Calculated properties

Within HSE06, the (10-10) ScCoGe surface [P-62m] (5.5 Å slab) (remark: doubtful: the cells may be in different spin or electronic states, so their differences needn't come from the stated change) is found to have a vacuum work function of 3.3 eV.
the (001) Ba4Sr2Ca3 surface [C2/m] (9.9 Å slab) was studied in r²SCAN+SOC, where its vacuum work function equals 2.3 eV.